Crystal, System, Functional, Mean net Bader charge of Ce [e], Mean net Bader charge of Zr [e], Mean net Bader charge of O [e]
antipolar orthorhombic (Pbca) ZrO2 doped with 12.5 cat.% Ce, "clamped to the polar phase's (001) plane at +2% biaxial strain, in its own lowest orientation, one quasi-random Zr28Ce4O64 cell", r2SCAN+rVV10, 2.41, 2.69, -1.33